DFT results

Calculations on the band of the antisymmetric Hf-O stretch of O bonded to three Hf (mixed with the skeletal bend at Hf bonded to seven O; antisymmetric Hf-O stretch of O bonded to two Hf; one mode per cell) at the reacting site before the step (O)2HfCl2* + H2O → (O)2HfCl(OH)* + HCl (earlier: HfCl4 binds at O-H and loses Cl as HCl, then the grafted group loses Cl as HCl to another O-H) on hydroxylated m-HfO₂(1̄11) with 2.3 terminal and 2.3 bridging OH groups per nm² (cell area 1.3 nm²) with r2SCAN+rVV10 (remark: not checked against measurements; less sure, as it couples to atoms that were held) yield an out-of-plane IR intensity per cell of 21 km/mol.
With DFT (r2SCAN), we obtain for a Si monovacancy near the SiO₂/Si(001) interface (model 3) (7.6 Å into the Si from interface 1, at a site bonded to 4 Si) (remark: one site in one model; the same calculation in HSE06 missed its lab check) an ε(+1/0) − E_VBM, Si of 0.06 eV, an ε(0/-1) − E_VBM, Si of 0.40 eV and an ε(-1/-2) − E_VBM, Si of 0.75 eV.
With r2SCAN on HSE06 geometries, we obtain for the point defect Os_Zr in monoclinic ZrO₂ (charge +3, spin 1/2, about C1 symmetry, nucleus: O with 1 Os at 1.94 Å and 3 Zr at 2.25 to 2.41 Å, 1.94 Å from the atom with the most spin) a ¹⁷O NQCC of -5.96 MHz and a N↑ − N↓ in the atom's Voronoi cell of 0.050 electrons.
With harmonic transition-state theory on optB88-vdW//rev-vdW-DF2, we obtain for the reaction Si2H6* → 2 SiH3* on Si-terminated IrSi(011) (axes b < a < c) precovered with 2.5 CH2CHCH2 per nm² (surface cell area 1.57 nm²) (remark: the same calculation in rev-vdW-DF2 missed its lab check on clean surfaces' barriers; the path may rise further; any barrier to entering the layer is left out; only an estimate, as no saddle converged) a log10(reaction probability per collision from the gas) at 300 °C, site blocking by the layer ignored of -3.9.
With DFT (r2SCAN), we obtain for the point defect Nb_Pt in PtAl₂ intermetallic (Fm3̄m) (remark: not checked against measurements) a dissolution energy of Nb with elemental bulk Nb and Pt as reference states of 4.87 eV.
Calculations on an In atom (bonded to 6 O; 2.69 Å from the defect) at interstitial H (charge -1; as a hydroxyl; nearest metals In at 2.6 Å, In at 2.7 Å, In at 2.8 Å, In at 3.5 Å and In at 3.6 Å) in non-crystalline In₂O₃ with HSE06 on r2SCAN geometries (remark: such values missed their lab check, which had only other elements; a learned potential made the glass; the structure isn't a minimum in HSE06; it may ionize in a larger cell; metals trap two of the electrons, and in HSE06 such forms are almost never as stable as charge +1; includes a lasting rearrangement of the glass; the sign means little, as η is near 1) yield a ¹¹⁵In C_Q of 159 MHz.
With BEEF-vdW on rescaled rev-vdW-DF2 geometries, we obtain for Hf in place of one Ta atom 0.9 Å below the N-terminated ε-TaN(10-11) surface (remark: the same calculation in rev-vdW-DF2 missed its lab check on pure metals) a substitution energy of Hf for Ta relative to bulk Hf and bulk Ta of -0.95 eV and a segregation energy ΔE_seg referenced to a like site 3.3 Å beneath the surface (negative values favour this site) of -0.31 eV.
With r2SCAN+rVV10, we obtain for a shorted capacitor of wurtzite Zn0.67Mg0.33O (0001) between Ir-ended IrAl(001) electrodes (8 cation planes thick, ordered alloy with zigzag chains of the rarer cation, CsCl-type IrAl strained to fit the film, abrupt single-domain model) (remark: not checked against measurements; the electrode is strained by up to 6.2%; a band edge is near the Fermi level in r2SCAN+rVV10, so carriers may spill into the film) an out-of-plane polarisation at the film centre normalised to the bulk value of 102 %.